crystal	space group	theory	result
RbKHfS3	C2/c	HSE06 hybrid DFT	calculated energy band gap 3.16 eV
SrLa2Ag6	P6/mmm	r2SCAN meta-GGA	ωp 4.11 eV; rms band velocity at the Fermi level 4.95 ×10⁵ m/s; λ × ρ0 15.3 ×10⁻¹⁶ Ω m²; ħω_p,min 3.36 eV; highest plasma frequency ωp in any direction 4.45 eV; ρ × λ (best axis) 13.7 ×10⁻¹⁶ Ω m²
La2IrGa2	C2/m	r2SCAN meta-GGA	B0 72 GPa
InTe3	Cmcm	r2SCAN+rVV10	real permittivity ε′ at 633 nm -8.6; Im(ε) at 633 nm 22
As2TeSe2	C2/m	r2SCAN+rVV10 shifted to the HSE06 gap	principal refractive index at 589 nm (37° from a) 4.50; n(589 nm) at 42° from c 5.50; refractive index for 589 nm light polarised parallel to the b-axis 6.02
ordered Ge0.4375Si0.5625	Pm	r2SCAN meta-GGA	calculated energy band gap 0.66 eV
BaPd4Si4	I4/m	r2SCAN meta-GGA	volume-normalised absorption cross-section of a small spherical particle in water over 400–700 nm 10 μm²/μm³; volume-normalised absorption cross-section of a small spherical particle in water over 700–1350 nm 3.7 μm²/μm³
MoTeO6	R-3	r2SCAN meta-GGA	Vzz at the Mo nucleus -1.54 ×10²¹ V/m²; Mo-site field-gradient asymmetry parameter 0.00; abs(CQ) for Mo 0.817 MHz; max. NQR freq. (Mo) 0.245 MHz; Vzz at the Te nucleus -1.36 ×10²¹ V/m²; Te-site field-gradient asymmetry parameter 0.00